First-principles data

1. Ba3PtO6 (space group C2/m): r²SCAN plasma frequency 0.96 eV, rms Fermi velocity 1.20 ×10⁵ m/s, resistivity times mean free path 72.7 ×10⁻¹⁶ Ω m², lowest plasma frequency 0.77 eV, highest plasma frequency 1.10 eV, resistivity times mean free path along best axis 56.1 ×10⁻¹⁶ Ω m²